Calculated properties

## the transition state of the gas-phase reaction HfCp2Cl2 + C6H5OH → Hf(OC6H5)Cp2Cl + HCl, singlet path; second reactant: a molecular model of a phenolic hydroxyl; surface modeled: an oxidised carbon mask, or a resist
ωB97X-D3(BJ) results
r_H–Cl (forming bond): 1.72 angstrom
MBO of the forming H–Cl bond: 0.36